With HSE06@PBE, we obtain for In2AlN3 in P3m1 a calculated bandgap of 1.13 eV.

Calculations on PtPdSi (platinum palladium silicide) in F-43m with DFT (PBE) yield a volume per atom of 15.8 Å3/atom.